Calculations on Ag₂Te₃ [R3̄m] with r2SCAN+rVV10 yield a reflectivity (450 nm) of 71 %, a reflectivity (550 nm) of 78 %, a reflectivity (633 nm) of 78 % and a reflectivity (650 nm) of 78 %.